First-principles data

[r²SCAN] fluorinated α-Al2O3(0001), with 15.3 bridging F per nm², recoil ejection of AlF from the surface, kick along the outward normal to the group AlF as a whole with ligands that it shared with its neighbours, which has 3 Al-O, 2 Al-F and 1 F-Al bonds to the surface and whose Al lies 0.84 Å below the highest atom, 1.37 nm² cell at 0 K: mean length of its Al-O bonds to the surface (before the kick) = 1.92 Å, mean length of its Al-F bonds to the surface (before the kick) = 1.76 Å, F–Al bond length to the surface before the recoil = 1.84 Å, Al-F bond length within the group (before the kick) = 1.76 Å, summed Bader atomic charges of the moiety before the momentum kick = 1.66 e, QTAIM charge of the kicked Al atom prior to the kick = 2.52 e
[rev-vdW-DF2] substitutional tungsten on the selenium sublattice of a suspended 2H-WSe2 monolayer at 2% compressive biaxial strain (remark: the same atoms are lower as another defect; not checked against measurements): formation energy when neutral (from bcc W and solid Se) = 6.02 eV, zero-charge formation energy in W-rich growth conditions = 5.30 eV, zero-charge formation energy in Se-rich growth conditions = 7.47 eV
[r²SCAN] interstitial O in the stack W(110)/amorphous HfO2/W(110), with 6.2 additional O/nm², 1.4 Å from the electrode's outer plane at interface 2, 8.8×10¹³ per cm² (remark: one site in one model): number of electrons donated to the metal gate by the defect, Bader partitioning = -1.01, distance from the O atom to its nearest bonded neighbour, W = 2.11 Å, Bader charge of the O atom = -1.28 e
[RPBE//rev-vdW-DF2] the reaction CH3NCH* → CH3N* + CH* on Si-terminated ZrSi2(021) (axes c < a < b): activation energy (Ea) relative to the adsorbed reactant state = 1.13 eV
[PBEsol (partly with r2SCAN force constants) + T-matrix and Boltzmann transport] Ga1 In1 O4 Zn1 [R3m], Mg dopant on an In site (Mg(In)), ordered model, charge +1, no free-carrier scattering, 1e20 defects/cm³, averaged over directions (remark: the same calculation in r2SCAN missed its lab check on dopants that give free carriers; the real, disordered material conducts heat much less well): phonon thermal conductivity at room temperature with the defect's mass mismatch but unchanged force constants = 21.6 W/m-K
[HSE06 on r2SCAN geometries] amorphous mixed oxide of indium, gallium and zinc in the atomic proportions 4:2:3, H atom (neighbours Ga at 1.58 Å (which has 3 O), Zn at 1.94 Å (3 O); nearest O at 2.59 and 2.81 Å) at an O vacancy holding two H (charge +2; as one H on metal and a hydroxyl; the missing O was bonded to 1 In, 1 Ga and 2 Zn; nearest metals Ga at 1.8 Å, Zn at 2.1 Å, In at 2.5 Å, Zn at 2.9 Å and Zn at 3.5 Å) (remark: such values missed their lab check, which had only other elements; a learned potential made the glass): electric quadrupole coupling constant C_Q of the ²H nucleus = 0.073 MHz, ηQ = 0.30
[r2SCAN+rVV10] amorphous Si3N4 with 4.3 NH2 and 4.3 NH per 100 Å² of surface, reaction [CH3O3S]* + HfCp(NMe2)3 → NMe2* + [CH3O3S]Hf(C5H5)(NMe2)2 (HfCp(NMe2)3 = (cyclopentadienyl)tris(dimethylamido)hafnium) at a full inhibitor layer of methanesulfonic acid (bound by MeSO3H + NH2* → CH3SO3* + NH3; 3.4 per nm²), 1.16 nm² cell (remark: not checked against measurements; from a constrained structure, not a true saddle; its edge-sharing tetrahedra may be unusually reactive; one patch of a glass that a learned potential made; the slab has a lower form): ΔETS (vs. separated reactants) = 3.27 eV, activation energy Ea referenced to the adsorbed state = 4.08 eV
[PBEsol with spin-orbit coupling] an NbOI2-type monolayer of NbOI2, at -2% strain along the metal-oxygen chain axis with the other axis held, relaxed from a polar start (remark: not checked against measurements; it has no polar well): valence band maximum at the Γ point with respect to the top-surface vacuum level = -5.067 eV, CBM energy at the Γ point referenced to the top-surface vacuum level = -4.533 eV
[a collision-limit estimate on CCSD(T)//PBE0-D3(BJ)] gas-phase reaction AlMe3(OMe2) → AlMe3 + Me2O (remark: not checked against measurements): maximum possible log10 k∞ at 200 °C, k∞ in s⁻¹ = 8.7, maximum possible log10 k∞ at 300 °C, k∞ in s⁻¹ = 10.2, maximum possible log10 k∞ at 400 °C, k∞ in s⁻¹ = 11.3
[HSE] NH on P's site in free-standing monolayer phosphorene (remark: not checked against measurements): formation energy when neutral (from N2 gas, H2 gas and black P) = 1.05 eV, formation energy when neutral (with P from the monolayer itself and the rest from the elements) = 1.06 eV
[PBEsol ΔSCF on r2SCAN+rVV10 geometries] θ-TaN(0001), with a full layer of NH in the places of the next N, surface N atom (bonded to H and 3 Ta, and to Hf of the adsorbate; 0.1 Å above the adsorbate-free surface's top heavy atom; one of 2 alike) beside the adsorbed product of the step N-H* + HfCl4 → N-HfCl3* + HCl, coverage 1.12 per nm² (remark: its lab check passed, but had no case like this; an idealized termination; the slab is probably too thin, so it may be 0.4 eV off; the product may have lower forms): binding energy Eb of the nitrogen 1s level with respect to the Fermi energy after calibration to one experimental line = 397.26 eV, N 1s binding energy shift relative to the substrate peak = -0.97 eV
[RPA@PBEsol//r2SCAN+rVV10] RuO4 on α-cristobalite SiO2 (101) with 4.9 CH3 groups bonded to Si per square nanometre, coverage 0.61 per nm², intact (remark: not checked against measurements; at best metastable, as a reacted form is lower in r2SCAN+rVV10): adsorption energy E_ads (negative = exothermic) = -0.22 eV
[HSE06+rVV10 on r2SCAN+rVV10 geometries] Re adatom (single atom) on defect-free freestanding graphene (remark: the same calculation in r2SCAN+rVV10 missed its lab check; a second code binds it more weakly): binding strength at the deepest site, measured from the isolated atom (positive if bound) = 0.01 eV, relative energy of the permeation transition state (reference: isolated atom) = 6.28 eV
[PBE0-D3(BJ)] gaseous Y(dmap)3, dmap: 1-dimethylamino-2-propoxo: permanent dipole moment = 3.08 D, highest occupied molecular orbital (HOMO) energy = -6.28 eV, theoretical frontier orbital energy gap = 5.95 eV, zero-point vibrational energy (ZPVE) = 1356.0 kJ mol⁻¹, entropy at 298 K and standard pressure = 747 J/(mol K), harmonic frequency of the strongest IR band = 1185 cm⁻¹
[ωB97X-D3(BJ)] gaseous BH(NH3), name: amminehydridoboron (remark: a ground state's spin is unsure): central atom–ligand distance d(B–H) = 1.229 Å, distance between B and N = 1.680 Å, H–B–N angle = 98 degrees
[r2SCAN+rVV10] pseudomorphic zirconium on a bare TiN (100) surface, 1 monolayer: work function Φ = 4.06 eV, nearest-neighbor distance from the first layer to substrate N = 2.18 Å, QTAIM (Bader) charge per atom of the first layer = 0.34 e, absolute Hirshfeld spin moment per atom of the top layer = 0.62 μB, Ed − EF of the surface layer = 1.49 eV
[r²SCAN] As1 Ga1 [F-43m], Ga-site Mg at the 30° As-core Shockley partial, Burgers vector 1/6⟨112⟩, line along ⟨110⟩, glide plane (111), core structure: glide set, with its core atoms paired along the line, one defect per 16.0 Å of line (remark: this method missed its lab check in Si; includes the potential of a charged line, which depends on the cell): dislocation binding energy of the defect with charge -1, positive if attractive = 0.56 eV
[r2SCAN+rVV10] F on Cl-saturated Ge(100)-2×1 (one Cl per dimer atom), coverage 0.78 per nm² (remark: a bond of the surface opens): deformation energy of the substrate = 1.77 eV, interaction energy between the deformed adsorbate and the deformed surface = -5.08 eV, dispersion component of the adsorption energy from the nonlocal correlation functional = -0.10 eV, change in vibrational zero-point energy (ZPE) due to adsorption = 0.05 eV, highest normal-mode wavenumber of the adsorbate in the harmonic approximation = 609 cm⁻¹
[LAK on r2SCAN geometries] am-Ga2O3, O atom (bonded to 3 Ga; 2.73 Å from the defect) at interstitial H (charge -1; as H on metal; nearest metals Ga at 1.6 Å, Ga at 2.2 Å, Ga at 2.5 Å, Ga at 2.6 Å and Ga at 3.2 Å) (remark: such values missed their lab check; a learned potential made the glass; usually not the lowest form at this charge; includes a lasting rearrangement of the glass): ¹⁷O NMR quadrupolar coupling parameter C_Q = 3.16 MHz
[r2SCAN with a full core hole] amorphous In-Ga-Zn oxide (In:Ga:Zn = 2:1:2), mean spectrum of 8 random O atoms, defect-free, quenched sample 2, 1 eV broadening, energy scale calibrated to ZnO's measured peak (remark: not checked against measurements; a learned potential made the glass): X-ray absorption cross-section σ at O K-edge peak 1 of 2 = 0.93 Mb, σ_abs at O K-edge peak 2 of 2 = 0.82 Mb
[RPBE] body-centered cubic Nb, defect pair of a lattice vacancy and Mo at a substitutional site (V(Nb)–Mo(Nb)), in the lowest form on its migration path (remark: a rival form or path lies close; the same calculation in PBEsol missed its lab check): trace of the relaxation volume tensor = -10.6 Å^3
[DD-r2SCAN] hexagonal GaN, Si dopant on a N site (Si(N)), net spin 1 μB at charge +2 and 2 μB at charge +1, in a metastable form at charge +1 (remark: it has rearranged away from the named sites; one charge is never the lowest (negative U); the same atoms are lower as another defect; such values missed their lab check): lattice relaxation energy in charge state +2, starting from the relaxed structure of charge state +1 = 0.69 eV, S (q = +2, from the q = +1 geometry) = 27, 1D effective phonon energy ħΩ, charge +2, +2/+1 CCD = 21 meV, lattice relaxation energy in charge state +1, starting from the relaxed structure of charge state +2 = 0.85 eV, S (q = +1, from the q = +2 geometry) = 30, 1D effective phonon energy ħΩ, charge +1, +2/+1 CCD = 25 meV
[r2SCAN+rVV10] CF2 adsorbed on hydroxylated rutile SnO2(110), with 4.7 terminal OH and 4.7 bridging OH per nm², coverage 0.78 per nm², intact (remark: not checked against measurements; depends on the slab's thickness; at best metastable, as a reacted form is lower in r2SCAN+rVV10; a bond of the surface opens): adsorption energy E_ads (negative = exothermic) = -1.69 eV
[CCSD(T)//ωB97X-D3(BJ)] electron ionization of gaseous NiCl with loss of a neutral chlorine atom to leave Ni⁺ + 2e⁻ (remark: not checked against measurements): thermodynamic threshold (T = 0 K) = 11.38 eV
[RPBE ΔSCF on r2SCAN+rVV10 geometries] pristine (001) facet of C54-type TiSi2, Ta atom (in Cl4Ta; bonded to 4 Cl, and to 2 Si and 2 Ti of the surface) of reacted TaCl5 (split into Cl4Ta (on Si and Ti) and Cl (on Ti)), coverage 0.64 per nm² (remark: its lab check passed, but had no case like this; the thin slab distorts; the surface is metastable, as it has a lower form; its calibration, in a metal, may not carry over; other products may be lower; less sure for a transition metal in a compound): binding energy Eb of the tantalum 4f7/2 level with respect to the Fermi energy after calibration to one experimental line = 23.41 eV
[ωB97M-V//ωB97X-D3(BJ)] gas-phase dissociative ionization e⁻ + GaMeEt → GaEt + CH3⁺ + 2 e⁻ (remark: not checked against measurements): thermodynamic threshold (T = 0 K) = 11.17 eV
[ωB97M-V//ωB97X-D3(BJ)] gaseous SnH2(NCMe), name: (acetonitrile)dihydridotin: positive-ion energy change on relaxing from the neutral's geometry = -0.51 eV
[r2SCAN+rVV10] P42/nmc tetragonal HfO2, Ca on 3.12% of cation sites, compensating O vacancies on 1.56% of O sites, clamped to the polar phase's (111) plane at -3% biaxial strain, in its own lowest orientation, one quasi-random Hf31CaO63 cell (remark: the tetragonal cell is distorted, and is tetragonal only on average): average Born effective charge of Ca = 2.56 e, average Born effective charge of Hf = 5.04 e, average Born effective charge of O = -2.52 e
[r²SCAN] MnP-type NiSi with C substituted on Si sites at the (110) twin boundary, substituting on the most open Si site, one solute atom per 0.68 nm² (remark: not checked against measurements): energy change on moving the solute from a substitutional site in bulk NiSi to the segregation site = 0.18 eV
[PBEsol ΔSCF on r2SCAN+rVV10 geometries] bare Ru(0001) slab, N atom (in H3NSi3; bonded to 3 Si, and to Ru of the surface) of reacted trisilylamine (split into H6NSi3 (on Ru) and 3 × H (on Ru)), coverage 0.99 per nm² (remark: its lab check passed, but had no case like this; other products may be lower): binding energy Eb of the nitrogen 1s level with respect to the Fermi energy after calibration to one experimental line = 397.46 eV
[B2GP-PLYP-D3(BJ)//ωB97X-D3(BJ)] splitting of a free Re(O)H molecule into neutral ReH and O fragments (remark: not checked against measurements; includes a large, rough spin-orbit shift; a ground state's spin is unsure): bond dissociation energy (BDE) at 0 K = 6.57 eV
[harmonic transition-state theory on r2SCAN+rVV10//rev-vdW-DF2] elementary step *SiClN(C(CH3)(NCH3))(CH3) → *SiN(C(CH3)(NCH3))(CH3) + *Cl over CoSi2(111) (Si-terminated) (remark: the same calculation in rev-vdW-DF2 missed its lab check on barriers): log10(k1/s⁻¹), forward step, T = 200 °C = -1.6, log10(k1/s⁻¹), forward step, T = 300 °C = 1.0, log10(k1/s⁻¹), forward step, T = 400 °C = 2.8, log10 of the reverse rate constant in s⁻¹ at 300 °C, per site at unit coverages = -1.0